DFT results

r2SCAN+U predicts that triclinic TiV3O8 (P1) has a VBM offset between the two spin channels of 2.18 eV and an opposite-spin conduction band edge above the CBM of 0.85 eV.
r2SCAN+U gives triclinic Li3MnV4O12 (P1) a VBM offset between the two spin channels of 2.69 eV and an opposite-spin conduction band edge above the CBM of 0.16 eV.
r2SCAN+rVV10 gives orthorhombic Rb5Te2Br2 (Cmce) a VBM offset between the two spin channels of 0.64 eV and an opposite-spin conduction band edge above the CBM of 1.06 eV.
r2SCAN+U gives monoclinic YCrTiO6 (Cc) a VBM offset between the two spin channels of 0.71 eV and an opposite-spin conduction band edge above the CBM of 1.05 eV.